DFT results

crystal, space group, system, method, remark, workfunction [eV]
TiIrCuAl (110), No. 216, 10.7 Å film, vdW-DF-cx, -, 4.11
MgPt₂Al (100), No. 139, 6.1 Å film, DFT-r2SCAN, -, 4.39
NbMo3S8, Cm, "sheet, 2 layers", HSE06+D3(BJ), -, 6.19
MnPt₅ (100), No. 65, 7.7 Å film, DFT-HSE06, -, 5.19
TiMo₃ (010), No. 65, 9.0 Å film, r²SCAN+SOC, -, 4.61
ordered Mg₀.₈Zn₀.₂In (110), No. 123, 4.5 Å film, DFT-r2SCAN, doubtful, 3.95
Ba2Ag, I4/mmm, "(101) surface, 11.7 Å film", DFT-PBEsol, -, 2.35
Y₃Ni₂CuAl₃, -, "film with its surfaces parallel to the (101̄0) planes, about 12 Å thick (on the ordered crystal's own axes)", mBEEF, -, 3.06
Ti₂CoPd (110), No. 123, 9.9 Å film, DFT (LDA), -, 4.30
IrNi5, P-62m, "(10-10) surface, 15.0 Å film", DFT (LDA), -, 4.78
HfTaC₂ (110), No. 129, 9.0 Å film, SG4, -, 3.49
GdRuSi (100), No. 129, 8.3 Å film, DFT-PBEsol, -, 3.69
MgAgCu₂ (100), No. 119, 3.8 Å film, DFT (LDA), -, 4.01
HfNb₂Sb (001), No. 63, 7.1 Å film, DFT-r2SCAN, -, 3.95
Ta₂MoCo₉ (0001), No. 164, 12.4 Å film, DFT-PBEsol, -, 5.08
Heusler NbCo₂Al (110), No. 225, 6.3 Å film, HSE12s, doubtful, 4.56